1. ZrIrP (space group P31m), Ru substituting for Ir, 1 in 9: DFT (PBEsol) density of states within about 0.4 eV of the Fermi energy 0.537 states/eV per atom
2. VCr₅ (space group Cmmm): DFT (PBEsol) density of states within about 0.2 eV of the Fermi energy 0.561 states/eV per atom
3. Ag6Cu (space group I4/mmm), neutral Cu-on-Ag antisite (site 2 of 3), 35-atom cell, Cu-rich: r2SCAN+D3(BJ) formation enthalpy 0.48 eV
4. Ir₂In₅(001) (space group C2/c), d_slab = 7.6 Å: hybrid DFT (HSE06) theoretical energy gap 0.00 eV